Simulation summary

the reaction Cu(hfac)(cod)* → Cu(cod)* + hfac* on Al-terminated θ-CuAl2(001) precovered with 15.9 Al per nm², 1.83 nm² cell, cod: 1,5-cyclooctadiene, hfac: hexafluoroacetylacetonate
functional: rev-vdW-DF2
remark: the saddle has no imaginary mode on a rigid slab
d(Cu–O) at the transition state for the bond being cleaved: 2.25 Å
ZPE difference between transition state and initial state: -0.01 eV